DFT results

We ran SCAN on CdSnO3 (R3c) (remark: doubtful: it includes the strain energy of another functional's geometry) and found that its E_f is -1.67 eV atom⁻¹.

When Si (Ia-3) (at 4 GPa) is calculated with PBEsol (remark: doubtful: the k-mesh, or the interpolation on it, may be too coarse), the orientation-averaged linear thermal expansion coefficient αL(300 K) is -3.592 ppm/K and the average Grüneisen parameter at 300 K is -0.614. In the lab, Si (Fd-3m) at ambient pressure shows a linear thermal expansion coefficient of 2.6 10⁻⁶/K (substrate). In the lab, Si (diamond, Fd-3m) at ambient pressure shows a Grüneisen parameter of 0.44.

When AgMnAlTe3 (Cm) is calculated with r2SCAN+rVV10 (remark: not the ground state), the net magnetization is 0.83 μB per atom.

When SnP3 (Pmm2) is calculated with PBEsol, the mass per unit volume is 4.704 g cm⁻³, the mean distance to the closest neighbouring atom is 2.460 Å, the lattice parameter along the a axis is 3.745 Å, the cell parameter along the b axis is 5.192 Å, the unit-cell edge length c is 3.842 Å and the average distance from the P site to its first coordination shell is 2.620 Å. In the lab, SnP3 (R-3m) shows a density of 4.1 g/cm³ (273 K).